{"compound": "C10H8N2S2", "space_group": "P21/c, monoclinic", "system": "at 4.5 GPa", "method": "HSE06+D3", "computed electronic band gap [eV]": 3.2}